DFT results

Q: What does r²SCAN give for TaNbPt$_{2}$Si$_{2}$ [Pmn2$_{1}$, orthorhombic]?
A: The heat of formation is -0.81 eV/atom.

Task: estimate the r²SCAN result for As replacing Te in stannite Cu$_{2}$CdGeTe$_{4}$ (1-in-16 replacement).
Answer: a-axis length 6.132 Å, lattice constant c 12.00 Å, mean distance between the dopant and its 4 nearest neighbours 2.439 Å and change in cell volume per atom -1.638 %

Task: estimate the AM05 result for an atomically thin sheet of TaSnSSe$_{3}$.
Answer: density of states N(E) averaged over approximately E$_{F}$ ± 0.4 eV 0.331 states/eV per atom

Task: estimate the r²SCAN result for the neutral B interstitial in IrPdGe$_{2}$ [Pmn2$_{1}$, orthorhombic] (supercell size: 32 atoms, reference: pure elements).
Answer: energy of formation 1.96 eV